Simulation summary

Formula	Symmetry	Method	Result
ZrBaN2	P4/nmm	AFQMC on the volume (with the RPA's size correction)	bulk modulus by AFQMC 104.1 GPa; volume by AFQMC 18.17 Å³ per atom; correction by AFQMC to the volume -0.5 %
Tl3Ba	P6_3/mmc	the RPA on formation and cohesion (on r2SCAN's orbitals)	cohesive energy by the RPA 2.44 eV per atom; formation energy by the RPA -0.325 eV per atom
GeSe2(1 3 0) surface	Ibam	r2SCAN+rVV10	surface energy 0.14 J/m2
CoSc3C4	Immm	r2SCAN meta-GGA	density 4.54 g/cm³; energy above competing phases -50 meV/atom; cohesive energy 6.44 eV/atom; states at Fermi level 0.26 per eV per atom